{"compound": "ScDy3Li4S8", "space_group": "R-3m, no. 166", "method": "r2SCAN shifted to the HSE06 gap", "RI at 589 nm (polarization ⊥ c)": 2.54, "real part of the refractive index for E ∥ c at 589 nm": 2.40}
{"compound": "SiCl2", "space_group": "Pnma, no. 62", "method": "r2SCAN+rVV10 shifted to the HSE06 gap", "index of refraction along a at a wavelength of 589 nm": 1.83, "refractive index n along [010] at λ = 589 nm": 2.13, "real part of the refractive index for E ∥ c at 589 nm": 1.89}
{"compound": "FeCa2O3Cl", "space_group": "P4/nmm, no. 129", "method": "r2SCAN+U shifted to the HSE06 gap", "RI at 589 nm (polarization ⊥ c)": 2.03, "real part of the refractive index for E ∥ c at 589 nm": 1.97}
{"compound": "BiLiNa2Cl6", "space_group": "R3, no. 146", "method": "r2SCAN+rVV10 shifted to the HSE06 gap", "RI at 589 nm (polarization ⊥ c)": 1.91, "real part of the refractive index for E ∥ c at 589 nm": 1.90}